Calculated properties

gas-phase dissociative ionization e⁻ + GaMe(nBu) → GaMe + nBu⁺ (rearranged) + 2 e⁻ | ωB97M-V//ωB97X-D3(BJ) (remark: not checked against measurements) | thermochemical threshold energy at 0 K: 8.14 eV
Zn(HSO$_4$)(H$_2$O)$_5$⁺ (aq), octahedral, singlet, ligand bound by 1 sulfuryl O, protonated at sulfuryl O; ligand, in any protonation state: sulfate | ωB97M-V/SMD//B3LYP-D4 with 12 explicit outer waters | total intrinsic atomic orbital charge on the outer waters: 0.47 e
amorphous 1:1:2 indium-gallium-zinc oxide, O atom (bonded to 1 In and 3 Zn; 3.74 Å from the defect) at interstitial H (charge +1; as a hydroxyl; nearest metals Zn at 2.3 Å, Zn at 2.5 Å, Ga at 2.5 Å, In at 2.9 Å and Ga at 3.0 Å) | HSE06 on r2SCAN geometries (remark: such values missed their lab check; a learned potential made the glass) | quadrupole coupling C_Q of ¹⁷O: -2.86 MHz
amorphous In-Ga oxide (In:Ga = 3:1), O atom (bonded to 2 In and 1 Ga at 1.82 to 2.18 Å), defect-free, quenched sample 1 | r2SCAN with semicore states (remark: such values missed their lab check; a learned potential made the glass) | quadrupole coupling C_Q of ¹⁷O: 4.46 MHz
missing O atom with 2 H atoms added, near the boundary of amorphous HfO$_2$ on amorphous InGaZnO$_4$, in the amorphous HfO$_2$, 0.0 Å away from interface 1 | HISS (remark: one site in one model; includes a wider rearrangement of the stack; a lower structure may be missing; the passivant doesn't stay bonded at the defect; not checked against measurements) | binding energy (positive if bound) relative to 2 free H atoms (charge +2 before and after): 4.31 eV
amorphous In-Ga-Zn oxide (In:Ga:Zn = 3:1:2), In atom (bonded to 5 O; 3.58 Å from the defect) at an O vacancy holding one H (charge -1; as H on metal; the missing O was bonded to 2 In, 1 Ga and 1 Zn; nearest metals Zn at 1.9 Å, Ga at 2.0 Å, In at 2.1 Å, In at 2.4 Å and Ga at 3.4 Å) | LAK on r2SCAN geometries (remark: such values missed their lab check, which had only other elements; a learned potential made the glass; it may ionize in a larger cell; metals trap two of the electrons, and in HSE06 such forms are almost never as stable as charge +1) | quadrupole coupling C_Q of ¹¹⁵In: -175 MHz
bare wurtzite ZnO(10-10), ligand transfer O* + TiF4 → O-TiF3* + F*, which hands F to a top Zn atom (originally bonded to 3 O), 1.34 nm² cell | r2SCAN+rVV10 (remark: the ligand ends on another atom) | F-Zn distance in the product between the atoms that were meant to bond: 3.19 Å | length of the new Ti-O bond in the product: 1.99 Å
an isolated pair of neutral Cr and Sn atoms, lowest electronic state found, spin-unrestricted | scalar-relativistic CCSD(T) (remark: unlike r2SCAN's) | net number of unpaired spins (1.4 Å apart): 2